DFT results

Task: estimate the DD-r2SCAN result for a complex of a chlorine-for-carbon substitution and a carbon vacancy in 4H-SiC (P63mc, hexagonal) (both defect sites at hexagonal (h) C positions, net magnetization 0 μB in charge state +1 and 1 μB in charge state 0) (remark: the carrier changes its orbital on the way; such barriers missed their lab check, and real ones can be far lower).
Answer: non-radiative electron-capture barrier by Marcus theory, starting from charge state +1 0.01 eV and Eb (Marcus), hole capture, q = 0 1.43 eV

Q: What does DFT-HSE06 give for substitutional tellurium in diamond cubic Si (Fd-3m, cubic) (spin state with total moment 1 μB for defect charge +1 and 0 μB for defect charge 0) (remark: such barriers missed their lab check, and real ones can be far lower)?
A: The non-radiative electron-capture barrier by Marcus theory, starting from charge state +1 is 0.22 eV.

Q: What does DFT-r2SCAN give for gold at an interstitial site in monoclinic HfO2 (spin state with total moment 0 μB for defect charge +3 and 1 μB for defect charge +2) (remark: one charge is never the lowest (negative U); such barriers missed their lab check, and real ones can be far lower)?
A: The non-radiative electron-capture barrier by Marcus theory, starting from charge state +3 is 0.75 eV.

Task: estimate the DFT-r2SCAN result for Hf on Al's site in alpha-Al2O3 (R-3c) (net spin 1 μB at charge 0 and 0 μB at charge -1) (remark: one vibration describes it poorly; from an extrapolated curve; such barriers missed their lab check, and real ones can be far lower).
Answer: non-radiative electron-capture barrier by Marcus theory, starting from charge state 0 0.32 eV

Q: What does HISS give for S on O's site next to a vacancy of O in alpha-quartz SiO2 (P3221) (net spin 1 μB at charge +1 and 0 μB at charge 0, in a metastable form at charge +1) (remark: one charge is never the lowest (negative U); such barriers missed their lab check, and real ones can be far lower)?
A: The Eb (Marcus), hole capture, q = 0 is 0.30 eV.

Q: What does HISS give for a complex of an oxygen vacancy and an oxygen vacancy in monoclinic Ga2O3 (O sites: CN = 3 to Ga, d_avg = 1.87 Å, and CN = 3 to Ga, d_avg = 1.87 Å, M = 1 μB (q = +1), 0 μB (q = 0), metastable at q = +1) (remark: one charge is never the lowest (negative U); the host also self-traps holes; such barriers missed their lab check, and real ones can be far lower)?
A: The Eb (Marcus), hole capture, q = 0 is 0.21 eV.

Task: estimate the DFT-HSE06 result for titanium at an interstitial site in alpha-GaN (spin state with total moment 1 μB for defect charge +3 and 2 μB for defect charge +2) (remark: one vibration describes it poorly; such barriers missed their lab check, and real ones can be far lower).
Answer: non-radiative electron-capture barrier by Marcus theory, starting from charge state +3 0.04 eV and Eb (Marcus), hole capture, q = +2 0.25 eV